crystal & space group & functional & result \\
\hline
BiSb$_{2}$Se$_{5}$ & C2/m & r2SCAN+rVV10 & density 6.19 g/cc; energy above the convex hull of competing phases 28 meV per atom; cohesive energy 3.00 eV/atom \\
chlorocyanogen & Pmmn & DFT-r2SCAN & density 1.62 g/cc; energy above the convex hull of competing phases 453 meV per atom; cohesive energy 4.22 eV/atom \\
TaO$_{2}$(NO$_{3}$) & Cmme & r2SCAN+rVV10 & density 3.94 g/cc; energy above the convex hull of competing phases 140 meV per atom; cohesive energy 5.44 eV/atom \\
Er$_{4}$Mn$_{3}$Ni$_{13}$B$_{4}$ & Amm2 & DFT-r2SCAN & density 9.13 g/cc; energy above the convex hull of competing phases 49 meV per atom; electronic DOS g(E$_{F}$) 0.52 per eV per atom \\
Ga6Se & Cmcm & DFT-r2SCAN & density 4.99 g/cc; energy above the convex hull of competing phases 60 meV per atom; cohesive energy 2.93 eV/atom \\
ZrIrS$_{4}$ & Pm & r2SCAN+rVV10 & density 5.86 g/cc; cohesive energy 5.32 eV/atom; electronic DOS g(E$_{F}$) 0.602 per eV per atom \\
Co$_{2}$Pd$_{3}$Zn$_{4}$ & P4/nmm & DFT-r2SCAN & density 9.72 g/cc; energy above the convex hull of competing phases 33 meV per atom; cohesive energy 3.45 eV/atom; electronic DOS g(E$_{F}$) 0.43 per eV per atom \\
Sr$_{3}$NiO$_{4}$ & C2/m & r2SCAN+U & density 5.38 g/cc; energy above the convex hull of competing phases 52 meV per atom \\
Nb$_{2}$SeO$_{6}$ & Imm2 & r2SCAN+rVV10 & density 4.48 g/cc; energy above the convex hull of competing phases 200 meV per atom; cohesive energy 5.91 eV/atom; electronic DOS g(E$_{F}$) 0.06 per eV per atom \\
ScSn$_{3}$Bi$_{5}$ & P$\bar{6}$m2 & r2SCAN+rVV10 & density 8.64 g/cc; energy above the convex hull of competing phases 213 meV per atom; cohesive energy 3.02 eV/atom; electronic DOS g(E$_{F}$) 0.64 per eV per atom \\
YMo$_{5}$ & P6/mmm & DFT-r2SCAN & density 8.37 g/cc; energy above the convex hull of competing phases 260 meV per atom; cohesive energy 5.12 eV/atom; electronic DOS g(E$_{F}$) 0.64 per eV per atom \\
LiTi$_{4}$V$_{3}$N$_{8}$ & R$\bar{3}$m & DFT-r2SCAN & density 5.26 g/cc; energy above the convex hull of competing phases 34 meV per atom; cohesive energy 6.13 eV/atom; electronic DOS g(E$_{F}$) 0.23 per eV per atom \\